Q: What does DD-r2SCANH give for a N substitutional on S (NS) (site 5 of 6) in trigonal Cd3HgZn2S6 [P3m1] (1 in 18)?
A: The computed E_LUMO − E_HOMO is 0.000 eV.

Task: estimate the PET-OMat-S (machine-learned potential) result for a Sn substitutional on Pt (SnPt) in a sheet of platinum ditelluride (PtTe2) (1 in 12).
Answer: substitution energy E_sub 0.6 eV

Q: What does HSE06 hybrid DFT give for orthorhombic Y3ScO6 [Cmc2_1]?
A: The computed largest energy gap near the Fermi level is 5.435 eV and the computed E_LUMO − E_HOMO is 5.435 eV.

Q: What does HSE06 hybrid DFT give for the (001) facet of orthorhombic Hf2Au8Zn [Immm] (12.7 Å film) (remark: doubtful)?
A: The D(E) averaged from about 0.2 eV below to about 0.2 eV above E_F is 0.320 states/eV per atom.

Task: estimate the HISS result for neutral interstitial Sr (Sr_i) in tetragonal SrScPd2Al [I-4m2] (25-atom cell).
Answer: D(E) averaged from about 0.4 eV below to about 0.4 eV above E_F 0.521 states/eV per atom

Q: What does r2SCAN meta-GGA give for monoclinic Sc6As2PSb3 [C2/m]?
A: The E_f is -1.4 eV per atom.

Q: What does HSE06 hybrid DFT give for the (100) surface of Ca2Sc2Sb2P [I4/mmm] (9.7 Å film)?
A: The work function Φ is 3.0 eV.

Task: estimate the r2SCAN meta-GGA result for the (100) facet of tetragonal BaSrMg2Bi4 [I4mm] (6.9 Å film).
Answer: surface energy σ 0.7 J/m2

Q: What does r2SCAN meta-GGA give for a Ba substitutional on Sr (BaSr) (12-fold site) in tetragonal Sr5Bi2O2 [P4/mmm] (1 in 20)?
A: The computed largest energy gap near the Fermi level is 0.922 eV and the computed E_LUMO − E_HOMO is 0.922 eV.

Task: estimate the HSE06 hybrid DFT result for a N substitutional on O (NO) in tetragonal Ba2Y2Ge2O [I4/mmm] (1 in 5).
Answer: computed E_LUMO − E_HOMO 0.000 eV

Q: What does DFT (PBEsol) give for the (101) facet of tetragonal RhCu4Zn5 [P4/mmm] (8.7 Å film)?
A: The work function Φ is 4.4 eV.

Task: estimate the r2SCAN+rVV10 result for monoclinic W2Mo8Cr [C2/m].
Answer: D(E) averaged from about 0.4 eV below to about 0.4 eV above E_F 0.587 states/eV per atom

Task: estimate the SG4 result for monoclinic RbZnInAs2 [C2/m].
Answer: electron effective mass 0.09 m₀

Q: What does DFT (PBEsol) give for tetragonal Au4Sn [I4/m]?
A: The bulk elastic modulus is 138 GPa.

Q: What does HSE06+D3(BJ) give for Mo2WZrS6Te2 [Cm]?
A: The D(E) averaged from about 0.4 eV below to about 0.4 eV above E_F is 0.287 states/eV per atom.

Q: What does DSH give for trigonal LaCrP2O8 [P-3]?
A: The computed largest energy gap near the Fermi level is 8.144 eV, the computed E_LUMO − E_HOMO is 8.144 eV and the highest spin magnetic moment among all atomic sites is 2.918 Bohr magnetons.

Q: What does r2SCAN meta-GGA give for a Li substitutional on Zn (LiZn) in rhombohedral CaZn [R-3m] (1 in 14)?
A: The substitution energy E_sub is 0.8 eV.

Q: What does rVV10 give for trigonal HfSn2PtS8 [P3m1]?
A: The computed largest energy gap near the Fermi level is 0.640 eV and the computed E_LUMO − E_HOMO is 0.640 eV.

Task: estimate the DFT (PBEsol) result for tetragonal WS2O [P4/mmm].
Answer: D(E) averaged from about 0.4 eV below to about 0.4 eV above E_F 0.306 states/eV per atom, Hill-averaged shear modulus G_H 62.40 GPa, polycrystalline Young's modulus (Hill) 162.5 GPa, ν_VRH 0.302, longitudinal wave velocity of the polycrystalline aggregate 6.432 km s⁻¹ and polycrystalline shear wave velocity 3.426 km s⁻¹

Q: What does DFT (PBEsol) give for a Sb substitutional on S (SbS) in triclinic BaAg2SiSTe3 [P1] (1 in 4)?
A: The substitution energy E_sub is 2.2 eV.

Q: What does HSE06 hybrid DFT give for Mg2HfZrRh2Ga2 [P-4m2]?
A: The computed bandgap energy is 0.0 eV.

Q: What does HSE06 hybrid DFT give for the (110) surface of Zr4FeGa [P4/mcc] (4.6 Å film)?
A: The computed bandgap energy is 0.0 eV.

Q: What does AM05 give for cubic RbKCu2H4 [F-43m]?
A: The cell volume per atom is 14 A^3/atom.

Q: What does r2SCAN meta-GGA give for a thin film exposing the (111) face of Rh3Ga (about 13 Å thick, with Al for the outermost Ga)?
A: The work function Φ is 4.9 eV.